Calculated properties

r2SCAN meta-GGA gives Y2CuAu (space group Fm-3m) a density of 8.271 g/cm³, a mean distance to the nearest neighbour of 3.057 Å, a lattice constant a of 7.061 Å and a mean distance from the Au site to its 8 nearest neighbours of 3.057 Å.
GW (G₀W₀@r2SCAN) gives MgSiO3 (space group R32) (pressure: 4 GPa) a calculated smallest direct gap of 8.765 eV. When MgSiO3 (enstatite, Pbca) at ambient pressure is measured, the band gap is 8.8 eV (300 K, normal-incidence specular reflectance).